Computed values

compound & space group & case & functional & lattice thermal conductivity along the a axis within a single 100 nm grain [W m⁻¹ K⁻¹] & intragranular κ_lat along the b axis (grain size 100 nm) [W m⁻¹ K⁻¹] & c-axis κph within one 100 nm crystallite [W m⁻¹ K⁻¹] \\
\hline
Sr5As2OSe & Cmc21 & calculated at 600 K & r2SCAN+rVV10 & 1.0 & 0.57 & 0.54 \\
Dy2O2(CN2) & P-3m1 & calculated at 300 K & DFT (r2SCAN) & 7.7 & 7.7 & 3.9 \\